{"compound": "NbCrCo", "space_group": "Imma", "system": "at 12 GPa", "method": "PET-OMat-S (machine-learned potential)", "remark": "without LO-TO splitting", "maximum zone-center phonon frequency (no LO-TO splitting) [cm^-1]": 363}
{"compound": "Rh2InSn3", "space_group": "Fmm2", "method": "HSE06 hybrid DFT", "formation energy [eV/atom]": -0.52}